Compound	Symmetry	Method	Calculated direct gap E_g^dir [eV]
Ra2Mn3Sb2O2	I4/mmm	HSE06	1.00
monoclinic MnCo₂Na₂O₆	C2/m	HSE06	3.76